r2SCAN + Landauer transport run on Al-decorated Σ19 (331)[11̄0] symmetric tilt GB in face-centred cubic Cu, solute in place of Cu, solute density per area 3.59 nm⁻² (remark: this method missed its lab check on pure metals' clean boundaries; may not be converged) finished: solute-induced increase in specific grain boundary resistance = 0.081 fΩ m², specific resistance = 0.336 fΩ m², average reflection probability R = 28.0 %, Landauer conductance per unit cross-sectional area = 0.8325 ×10¹⁵ S/m²